Simulation summary

PBEsol run on orthorhombic Cu3AuBa2As4 in C222 finished: density of states within about 0.4 eV of the Fermi level = 0.356 states/eV per atom
HSE06 run on tetragonal InTl4Br5 in I4/m, (110) surface, film thickness 14.6 Å finished: surface energy = 0.08 J/m²
optB88-vdW run on tetragonal Al3Ni2Rh in P4/mmm, nickel-site silver, substituted fraction x = 1/8 finished: density of states within about 0.4 eV of the Fermi level = 0.385 states/eV per atom
r2SCAN+SOC run on cubic HfTi3CN3 in Pm-3m, hafnium-site tin, substituted fraction x = 1/4 finished: substitution energy = 6.59 eV
WC run on hexagonal SnY2C in P6_3/mmc, (10-10) surface, film thickness 15.5 Å finished: work function = 2.32 eV
SevenNet-l3i5 (machine-learned potential) run on orthorhombic Ag2CaBaSeTeF2 in Imm2 finished: transverse speed of sound in a polycrystal = 1.637 km/s, elastic Debye temperature = 193.3 K
HSE06+D3 run on AsSe2 in C2/m, sheet, 1 layer finished: computed band gap = 1.45 eV
HISS run on orthorhombic Ni3CoFe in Cmcm, (001) surface, film thickness 6.9 Å (remark: doubtful: the cells may be in different spin or electronic states, so their differences needn't come from the stated change) finished: density of states within about 0.2 eV of the Fermi level = 0.146 states/eV per atom, spin polarisation near the Fermi level = 49.74 %, largest spin moment on one atom = 3.375 μB